Computed values

crystal & space group & system & theory & result \\
\hline
Ti4Mo3Rh & Pmmm & - & LDA & electronic density of states near the Fermi level (within about 0.2 eV) 1.180 states/eV per atom \\
MnFe$_{3}$ & P6$_{3}$/mmc, no. 194 & - & MVS & electronic density of states near the Fermi level (within about 0.2 eV) 0.798 states/eV per atom; near-E$_{F}$ spin polarization -64.96 %; largest atomic spin magnetic moment 3.764 Bohr magnetons \\
rock-salt GaTe & - & [001], [110] shear strain component = +2.25% & v2-sregTM & electronic density of states near the Fermi level (within about 0.2 eV) 0.420 states/eV per atom; ⟨v$_{F}$⟩ 10.74 10⁵ m/s \\
WMoO$_{4}$ & Cmmm, no. 65 & uniaxially strained by -2.25% along [001], zero transverse strain & HSE06 & electronic density of states near the Fermi level (within about 0.2 eV) 0.210 states/eV per atom \\
Sc$_{4}$O$_{2}$SbTe & P$\bar{6}$m2, no. 187 & - & LDA & electronic density of states near the Fermi level (within about 0.2 eV) 0.439 states/eV per atom \\
BaSrNi$_{2}$Si$_{2}$ & P4mm, no. 99 & - & PBEsol & electronic density of states near the Fermi level (within about 0.2 eV) 0.672 states/eV per atom; Voigt–Reuss–Hill shear modulus 18.51 GPa; E$_{Hill}$ 45.03 GPa; elastic stiffness constant C$_{11}$ 91.55 GPa; elastic stiffness constant C$_{12}$ 0.64 GPa; elastic stiffness constant C$_{13}$ 14.46 GPa \\
AuCu6Zn & P4/mmm & on the lattice of NiCu6Zn & r2SCAN & electronic density of states near the Fermi level (within about 0.2 eV) 0.238 states/eV per atom \\
Ti$_{5}$Te & C2/m, no. 12 & - & HSE06 & electronic density of states near the Fermi level (within about 0.2 eV) 0.469 states/eV per atom \\
Y$_{4}$P$_{3}$Sb & Cmmm, no. 65 & - & HSE06 & electronic density of states near the Fermi level (within about 0.2 eV) 0.069 states/eV per atom; Voigt–Reuss–Hill shear modulus 56.60 GPa; E$_{Hill}$ 138.0 GPa; ν$_{H}$ 0.220; longitudinal wave velocity of the polycrystalline aggregate 5.696 km s⁻¹; aggregate shear-wave velocity V$_{S}$ 3.415 km s⁻¹ \\
TiTa2W3 & P2/m & - & r2SCAN & electronic density of states near the Fermi level (within about 0.2 eV) 0.895 states/eV per atom; Drude plasma energy ħω_p averaged over directions 6.236 eV; ρ$_{0λ}$ averaged over transport directions 7.744 10⁻¹⁶ Ω m² \\
HfWSi$_{2}$C$_{4}$ & P3m1, no. 156 & - & PBEsol & electronic density of states near the Fermi level (within about 0.2 eV) 0.325 states/eV per atom \\
WTa$_{2}$VC$_{3}$ & R3m, no. 160 & - & r2SCAN+D3(BJ) & electronic density of states near the Fermi level (within about 0.2 eV) 0.400 states/eV per atom \\